DFT results

Task: estimate the DD-PBE0 on HSE06 geometries result for Nb on Al's site in α-Al2O3 (R-3c) (charge +1, spin 1/2, about C1 symmetry, nucleus: Al with 6 O at 1.84 to 1.98 Å, 3.29 Å from the atom with the most spin).
Answer: ²⁷Al quadrupolar coupling constant 2.36 MHz and Voronoi spin population of the atom 0.004 electrons

Task: estimate the r²SCAN on HSE06 geometries result for substitutional Y on the Al site in AlN (charge +1, spin 1/2, about Cs symmetry, nucleus: Al with 4 N at 1.87 to 1.90 Å, 4.53 Å from the atom with the most spin, mean of 2 alike).
Answer: ²⁷Al quadrupolar coupling constant -2.60 MHz and Voronoi spin population of the atom 0.005 electrons